Computed values

When Mo3W3Si2 (molybdenum tungsten silicide) [R-3] (superlattice, 2/2 stacking) is calculated with DFT (PBEsol), the bulk modulus B is 281 GPa.

We ran hybrid DFT (HSE06) on intermetallic AlAg [P-3m1] (superlattice, 4/4 stacking) and found that its bulk modulus B is 87 GPa.

We ran PET-OMat-S (machine-learned potential) on Sr6SeTeS4 [C2] and found that its bulk modulus B is 43 GPa.

We ran PET-OMAD-S (machine-learned potential) on MgAgAs [P4/nmm] and found that its bulk modulus B is 73 GPa.

When CuNiO2 (copper nickel oxide) [P-4m2] (superlattice, 2/2 stacking) is calculated with DFT (r2SCAN), the bulk modulus B is 188 GPa.

When HfVNi2Ge2 (hafnium vanadium nickel germanide) [Pmm2] (superlattice, 1/1 stacking) is calculated with PET-OMat-S (machine-learned potential), the bulk modulus B is 150 GPa.

When intermetallic Fe3CoPdPt [P2/m] (superlattice, 1/1 stacking) is calculated with PET-OMat-S (machine-learned potential), the bulk modulus B is 185 GPa.

When intermetallic Cr2FeGa [Immm] is calculated with SevenNet-0 (machine-learned potential), the bulk modulus B is 224 GPa.

We ran PET-MAD-S 1.6 (machine-learned potential) on BaSrCu2Ge4 [C2/m] (2 + 2 superlattice) and found that its bulk modulus B is 66 GPa.

We ran r²SCAN+rVV10 on zirconium(IV) selenide [R3m] and found that its bulk modulus B is 36 GPa.

We ran PET-OMAD-S (machine-learned potential) on SrCaAg2P2 [P-3m1] and found that its bulk modulus B is 62 GPa.

We ran DFT (PBEsol) on AgPtB (silver platinum boride) [P-6m2] (superlattice, 2/2 stacking) and found that its bulk modulus B is 189 GPa.

When intermetallic ZrTaCo [Fmmm] is calculated with EAM (force field), the bulk modulus B is 156 GPa.

Experiment gives TiCr2 (C14, P63/mmc) a bulk modulus of 159 GPa. When cubic Laves phase TiCr2 is calculated with hybrid DFT (HSE06), the bulk modulus B is 231 GPa.

We ran MACE-MPA-0 (machine-learned potential) on Zn2SiGeP4 [Pc] (superlattice, 2/2 stacking) and found that its bulk modulus B is 78 GPa.

When In2AsP [P4/mmm] (superlattice, 1/1 stacking) is calculated with DFT (LDA), the bulk modulus B is 78 GPa.